Simulation summary

At the r2SCAN+rVV10 level, an unsupported (111) nanosheet comprising 6 cationic layers of orthorhombic Pca21-Hf0.5Zr0.5O2 (polar axis c, Hf and Zr in alternate planes, 1×2 cell, with 2 × (OH⁻ added on the positive face and H⁺ added on the negative face), doped with 2 La for Hf and 1 O vacancy per 91 Å² cell, dopants in the outermost cation layer at the polarization's negative face) (remark: not checked against measurements; includes a lasting rearrangement of the host) shows a solution energy (taking up hexagonal La2O3 and giving off monoclinic HfO2) of -1.059 eV per La.
According to LDA on r2SCAN+rVV10 geometries, a free-standing (-111) slab of monoclinic (P21/c) HfO2 with 6 cation layers (2×1 cell, bare, doped with 2 La for Hf and 1 O vacancy per 87 Å² cell, dopants in the outermost cation layer) (remark: not checked against measurements) has a solution energy (taking up hexagonal La2O3 and giving off monoclinic HfO2) of -0.850 eV per La and a change on doping in the vacuum-level step (face near the dopants minus far face) of -0.83 eV.